Simulation summary

The (130) surface of AlN2Zr4 in Cmcm, orthorhombic was studied in the study of adsorption in HSE06 (starting from r2SCAN's structures), where its adsorption energy E_ads of O at the HSE06 level equals -2.923 eV. The (20-1) surface of Ge2RhZr2 in C2/m, monoclinic was studied in the study of adsorption in HSE06 (starting from r2SCAN's structures), where its adsorption energy E_ads of O at the HSE06 level equals -1.325 eV. The (112) surface of La3Ga4 in Immm was studied in the study of adsorption in HSE06 (starting from r2SCAN's structures), where its adsorption energy E_ads of O at the HSE06 level equals -1.953 eV. The (20-1) surface of AgAuSe in C2/m, monoclinic was studied in the study of adsorption in HSE06 (starting from r2SCAN's structures), where its adsorption energy E_ads of O at the HSE06 level equals 2.71 eV, its adsorption energy E_ads of S at the HSE06 level equals 1.05 eV and its E_ads(O) − E_ads(S) (HSE06) equals 1.65 eV.